Computed values

| crystal | symmetry | case | method | remark | result |
|---|---|---|---|---|---|
| (110) HfV2O6 surface | C2/m, #12 | 12.9 Å thin film | AM05 | - | maximum local spin moment 0.994 μB |
| Si2PN | P2/m, #10 | - | MS-B86bl | - | strong-absorption edge at α = 10 × 10⁴ cm⁻¹ 2.026 eV; reflectivity at 589 nm 31.24 %; refractive index at 589 nm 3.442; optical extinction coefficient at a wavelength of 589 nm 0.540; refractive index at 193 nm 2.305; optical extinction coefficient at a wavelength of 193 nm 1.940 |
| CaMnF5 | C2/c | Mg substituting for Mn, 1 in 4 | DFT-PBEsol | not the ground state | computed largest eigenvalue gap in the neighborhood of the Fermi level 0.813 eV; computed E_LUMO − E_HOMO 0.290 eV |
| (11-20) Ti3NbC2N2 surface | R3m, #160 | 4.6 Å thin film | DFT-HSE06 | doubtful: it includes the strain energy of another functional's geometry | γ_surf 3.40 J/m² |
| (110) PtGaAl4 surface | I41/amd, #141 | 6.3 Å thin film | DFT (LDA) | - | computed E_gap 0.00 eV |
| (101) Mg5Pd4In4 surface | I4/m, #87 | 9.9 Å thin film | DFT-HSE06 | - | computed E_gap 0.00 eV |
| ordered PbSn3Se3.5S0.5 | Cm, #8 | - | r²SCAN+rVV10 | - | average distance between each S atom and its closest neighbour 2.614 angstrom; average distance between each Se atom and its closest neighbour 2.737 angstrom |
| In4GaAs5 | R3m | (11-20) surface, 8.5 Å film | PBEsol+D3(BJ) | - | electron affinity 4.07 eV |
| Sc5Sn3 | P63/mcm | neutral Sc vacancy (15-fold site), 32-atom cell, Sn-rich | PET-MAD-S 1.6 (machine-learned potential) | - | energy of formation 1.36 eV |
| Ir2Al8Ge | C2/m, #12 | Sn dopant on an Al site (15-fold site), Sn doping level: 6.25% | DFT-r2SCAN | - | DOS near EF (about ±0.4 eV) 0.206 states/eV per atom |
| HfRhPtZn | I-4m2, #119 | Au dopant on a Pt site, sublattice concentration 1/8 | DFT-PBEsol | - | energy of substitution 1.12 eV |
| MgHg2S3 | Cmc21 | (100) surface, 6.1 Å film | DFT-HSE06 | - | computed E_gap 2.99 eV |